DFT results

Task: estimate the LAK on r2SCAN geometries result for an H atom (neighbours Zn at 1.67 Å (which has 3 O), In at 1.84 Å (5 O); nearest O at 2.54 and 2.57 Å) at interstitial H (charge -1; as H on metal; nearest metals Zn at 1.7 Å, In at 1.8 Å, Ga at 3.0 Å, Zn at 3.0 Å and Ga at 3.5 Å) in amorphous InGaZnO4 (cooled at 270 K/ps) (remark: such values missed their lab check, which had only other elements; a learned potential made the glass; usually not the lowest form at this charge).
Answer: ²H QCC (C_Q) 0.078 MHz and quadrupolar asymmetry 0.15